La4Ti3O12 (R-3) was studied in G₀W₀@r2SCAN, before the exciton, where its calculated Eg (G0W0, no excitonic correction) equals 4.90 eV. cubic ordered ZnSe₀.₇₅S₀.₂₅ (P4̄3m) was studied in G₀W₀@r2SCAN, before the exciton, where its calculated Eg (G0W0, no excitonic correction) equals 2.94 eV. orthorhombic Ba₂BiInS₅ (Cmc2₁) was studied in G₀W₀@r2SCAN, before the exciton, where its calculated Eg (G0W0, no excitonic correction) equals 2.65 eV. Within G₀W₀@r2SCAN, before the exciton, monoclinic Ga(NH₃)₃F₃ (P2₁/c) is found to have a calculated Eg (G0W0, no excitonic correction) of 9.07 eV. Within G₀W₀@r2SCAN, before the exciton, triclinic Ti₄SnO₁₀ (P1̄) is found to have a calculated Eg (G0W0, no excitonic correction) of 3.53 eV. Within G₀W₀@r2SCAN, before the exciton, orthorhombic CaSc₂O₄ (Pnma) is found to have a calculated Eg (G0W0, no excitonic correction) of 6.08 eV. Within G₀W₀@r2SCAN, before the exciton, triclinic Rb₂Sn₃O₇ (P1̄) is found to have a calculated Eg (G0W0, no excitonic correction) of 4.70 eV. Within G₀W₀@r2SCAN, before the exciton, rutile SnO₂ (P4₂/mnm) is found to have a calculated Eg (G0W0, no excitonic correction) of 3.42 eV. Within G₀W₀@r2SCAN, before the exciton, tetragonal ZnBeO₂ (I4̄2d) is found to have a calculated Eg (G0W0, no excitonic correction) of 5.48 eV. Within G₀W₀@r2SCAN, before the exciton, monoclinic AlTaO₄ (C2/m) is found to have a calculated Eg (G0W0, no excitonic correction) of 6.75 eV. orthorhombic SrCd₂Cl₆ (Pbcn) was studied in G₀W₀@r2SCAN, before the exciton, where its calculated Eg (G0W0, no excitonic correction) equals 5.73 eV. Within G₀W₀@r2SCAN, before the exciton, β-ZnMoO₄ is found to have a calculated Eg (G0W0, no excitonic correction) of 3.65 eV. Within G₀W₀@r2SCAN, before the exciton, tetragonal Ca₄CdO₅ (I4/m) is found to have a calculated Eg (G0W0, no excitonic correction) of 4.67 eV. monoclinic GeSi₂O₆ (C2/c) was studied in G₀W₀@r2SCAN, before the exciton, where its calculated Eg (G0W0, no excitonic correction) equals 8.49 eV. Within G₀W₀@r2SCAN, before the exciton, trigonal BaBi₂O₆ (P3̄1m) is found to have a calculated Eg (G0W0, no excitonic correction) of 3.34 eV. Within G₀W₀@r2SCAN, before the exciton, orthorhombic LaTaO₄ (Pbcm) is found to have a calculated Eg (G0W0, no excitonic correction) of 4.61 eV. orthorhombic Ba₂Sc₂O₅ (Pbam) was studied in G₀W₀@r2SCAN, before the exciton, where its calculated Eg (G0W0, no excitonic correction) equals 4.59 eV. Within G₀W₀@r2SCAN, before the exciton, tetragonal Cd₇Be₈SnO₁₆ (I4̄) is found to have a calculated Eg (G0W0, no excitonic correction) of 1.56 eV. tetragonal garnet CaGeO₃ was studied in G₀W₀@r2SCAN, before the exciton, where its calculated Eg (G0W0, no excitonic correction) equals 5.56 eV. cubic Ba₆CeO₈ (Fm3̄m) was studied in G₀W₀@r2SCAN, before the exciton, where its calculated Eg (G0W0, no excitonic correction) equals 4.64 eV. Within G₀W₀@r2SCAN, before the exciton, beta-Si3N4 (P63/m) is found to have a calculated Eg (G0W0, no excitonic correction) of 6.75 eV. Within G₀W₀@r2SCAN, before the exciton, β-HfMo₂O₈ is found to have a calculated Eg (G0W0, no excitonic correction) of 4.84 eV. monoclinic Ba₂TiSe₄ (P2₁/m) was studied in G₀W₀@r2SCAN, before the exciton, where its calculated Eg (G0W0, no excitonic correction) equals 3.18 eV. tetragonal Li₆Si₂O₇ (P4̄2₁m) was studied in G₀W₀@r2SCAN, before the exciton, where its calculated Eg (G0W0, no excitonic correction) equals 8.38 eV.